Zr2FeIr in P4/mmm, spins up-up-down; r²SCAN; magnetic moment per atom: 0.17 μ_B/atom
Ca2RuTaO6 in C2/m; GGA-PBEsol; magnetic moment per atom: 0.10 μ_B/atom
YReNi4 in No. 216; BEEF-vdW; magnetic moment per atom: 0.66 μ_B/atom
CrCo2Te4 in C2/m; GGA-PBEsol; magnetic moment per atom: 0.48 μ_B/atom
WCr2PtC in No. 123, -0.5% biaxial strain in the (001) plane; HISS; magnetic moment per atom: 0.00 μ_B/atom
Sr2CuMn3P4 in P-4m2; GGA-PBEsol; magnetic moment per atom: 0.82 μ_B/atom
Ta2W2Co in No. 139, on the lattice of Ta2W2Ru; GGA-PBEsol; magnetic moment per atom: 0.31 μ_B/atom
CoNiGa2 in No. 123, P4/mmm order with 11% unlike pairs; MVS (remark: doubtful); magnetic moment per atom: 0.06 μ_B/atom